Ra2YMoO6 [Immm, no. 71]
functional: r²SCAN+U
electron DOS mass mde: 1.2 m_e
conduction-band effective DOS at 300 K: 3.5e+19 cm⁻³
CB1–CB2 separation within the CBM spin channel: 0.47 eV
effective hole mass: 3.6 m_e
density of states effective mass of holes: 4.7 m_e
effective density of states in the valence band at 300 K: 2.5e+20 cm⁻³

ZnCoCr4O8 [F-43m, no. 216]
functional: r²SCAN+U
electron DOS mass mde: 1.8 m_e
conduction-band effective DOS at 300 K: 5.9e+19 cm⁻³
CB1–CB2 separation within the CBM spin channel: 0.26 eV
effective hole mass: 10 m_e
density of states effective mass of holes: 8.0 m_e
effective density of states in the valence band at 300 K: 5.7e+20 cm⁻³

KBBr4 [Pmn2_1, no. 31]
functional: r²SCAN+rVV10
electron DOS mass mde: 2.2 m_e
conduction-band effective DOS at 300 K: 7.9e+19 cm⁻³
splitting between the lowest and second-lowest conduction bands: 0.09 eV
effective hole mass: 2.8 m_e
density of states effective mass of holes: 5.2 m_e
effective density of states in the valence band at 300 K: 2.9e+20 cm⁻³

BaCaMgAsP [Cmc2_1, no. 36]
functional: r²SCAN+rVV10
electron DOS mass mde: 0.49 m_e
conduction-band effective DOS at 300 K: 8.5e+18 cm⁻³
splitting between the lowest and second-lowest conduction bands: 1.26 eV
effective hole mass: 0.51 m_e
density of states effective mass of holes: 0.65 m_e
effective density of states in the valence band at 300 K: 1.3e+19 cm⁻³

barium hexafluorohafnate [R-3m, no. 166]
functional: r²SCAN
electron DOS mass mde: 1.0 m_e
conduction-band effective DOS at 300 K: 2.7e+19 cm⁻³
splitting between the lowest and second-lowest conduction bands: 0.35 eV
effective hole mass: 3.3 m_e
density of states effective mass of holes: 4.3 m_e
effective density of states in the valence band at 300 K: 2.2e+20 cm⁻³

CuMgPt2O6 [Cmmm, no. 65]
functional: r²SCAN
electron DOS mass mde: 5.3 m_e
conduction-band effective DOS at 300 K: 3.1e+20 cm⁻³
CB1–CB2 separation within the CBM spin channel: 0.08 eV
effective hole mass: 2.5 m_e
density of states effective mass of holes: 2.5 m_e
effective density of states in the valence band at 300 K: 9.7e+19 cm⁻³

Ba3Lu2UO9 [P-3m1]
functional: r²SCAN
electron DOS mass mde: 31 m_e
conduction-band effective DOS at 300 K: 4.4e+21 cm⁻³
splitting between the lowest and second-lowest conduction bands: 0.78 eV
effective hole mass: 1.9 m_e
density of states effective mass of holes: 6.6 m_e
effective density of states in the valence band at 300 K: 4.3e+20 cm⁻³

Y6AgSi2S14 [P1, no. 1]
functional: r²SCAN
electron DOS mass mde: 6.5 m_e
conduction-band effective DOS at 300 K: 4.1e+20 cm⁻³
CB1–CB2 separation within the CBM spin channel: 1.70 eV
effective hole mass: 3.8 m_e
density of states effective mass of holes: 4.5 m_e
effective density of states in the valence band at 300 K: 2.4e+20 cm⁻³

CaLaBiTe [R3m, no. 160]
functional: r²SCAN+rVV10
electron DOS mass mde: 0.86 m_e
conduction-band effective DOS at 300 K: 2e+19 cm⁻³
splitting between the lowest and second-lowest conduction bands: 1.49 eV
effective hole mass: 0.56 m_e
density of states effective mass of holes: 0.82 m_e
effective density of states in the valence band at 300 K: 1.9e+19 cm⁻³

beta-quartz-type beryllium fluoride
functional: r²SCAN
electron DOS mass mde: 0.67 m_e
conduction-band effective DOS at 300 K: 1.4e+19 cm⁻³
splitting between the lowest and second-lowest conduction bands: 3.84 eV
effective hole mass: 9.2 m_e
density of states effective mass of holes: 19 m_e
effective density of states in the valence band at 300 K: 2.1e+21 cm⁻³

Be3WN4 [Pmn2_1, no. 31]
functional: r²SCAN
electron DOS mass mde: 2.2 m_e
conduction-band effective DOS at 300 K: 8.1e+19 cm⁻³
splitting between the lowest and second-lowest conduction bands: 0.24 eV
effective hole mass: 1.8 m_e
density of states effective mass of holes: 3.7 m_e
effective density of states in the valence band at 300 K: 1.8e+20 cm⁻³

Li2ZnCl4 [Fd-3m]
functional: r²SCAN
electron DOS mass mde: 0.43 m_e
conduction-band effective DOS at 300 K: 7.2e+18 cm⁻³
splitting between the lowest and second-lowest conduction bands: 0.15 eV
effective hole mass: 2.0 m_e
density of states effective mass of holes: 9.0 m_e
effective density of states in the valence band at 300 K: 6.8e+20 cm⁻³